CsCuZrBr6 (C2)
functional: r2SCAN+rVV10
computed VBM–CBM gap: 1.97 eV

PtRhRu<sub>2</sub> (No. 51)
functional: r2SCAN meta-GGA
real permittivity ε′ at 633 nm: -33
imaginary permittivity ε″ at 633 nm: 36